First-principles data

trigonal Ti2O(0001) on top of cubic ZnGa2O4(111) / r2SCAN+rVV10 with HSE06 band edges (remark: this method failed a lab check: a barrier's change between two metals on one substrate) / electron barrier -0.15 eV / hole barrier 4.57 eV
P63/mmc RhTe(10-10) on P3121 Se(10-10) / r2SCAN+rVV10 with HSE06 band edges (remark: this method failed a lab check: a barrier's change between two metals on one substrate) / electron barrier 0.85 eV / hole barrier 0.72 eV